DFT results

tantalum disilicide [P6_222], solute Cd atoms, chemical potentials bounded by the elemental phases or spontaneous vacancy formation, competing compounds not considered; r²SCAN (remark: not checked against measurements); equilibrium activation energy of diffusion as an interstitial, from its most stable site (Ta-rich): 6.06 eV; equilibrium activation energy of diffusion as an interstitial, from its most stable site (Si-rich): 5.37 eV
NbSi2 [P6222], dissolved Ru, rich limits set by the pure elements or spontaneous vacancies, ignoring other compounds; r²SCAN (remark: not checked against measurements); equilibrium activation energy of diffusion as an interstitial, from its most stable site (Nb-rich): 3.29 eV; equilibrium activation energy of diffusion as an interstitial, from its most stable site (Si-rich): 4.90 eV
titanium nitride [Fm-3m], solute Rh atoms, chemical potentials bounded by the elemental phases or spontaneous vacancy formation, competing compounds not considered; r²SCAN (remark: not checked against measurements); equilibrium activation energy of diffusion as an interstitial, from its most stable site (Ti-rich): 5.94 eV; equilibrium activation energy of diffusion as an interstitial, from its most stable site (N-rich): 7.30 eV
TiB2 [P6/mmm], dissolved Ga, rich limits set by the pure elements or spontaneous vacancies, ignoring other compounds; r²SCAN (remark: not checked against measurements; may not be converged with the cell's size; this route is in doubt); equilibrium activation energy of diffusion as an interstitial, from its most stable site (Ti-rich): 9.89 eV; equilibrium activation energy of diffusion as an interstitial, from its most stable site (B-rich): 10.09 eV